{"compound": "amorphous InGaZnO4 (cooled at 3 K/ps)", "system": "O atom (bonded to 2 In and 1 Ga; 3.33 Å from the defect) at interstitial H (charge +1; as a hydroxyl; nearest metals Zn at 2.4 Å, Zn at 2.5 Å, In at 2.6 Å, In at 2.8 Å and Ga at 3.3 Å)", "method": "LAK on r2SCAN geometries", "remark": "such values missed their lab check; a learned potential made the glass", "nuclear quadrupole coupling constant C_Q of ¹⁷O [MHz]": 5.17}